- scandium tin fluoride (Sc2SnF8) [P4/nmm, #129]: r2SCAN+rVV10 volume 17.2 Å³ per atom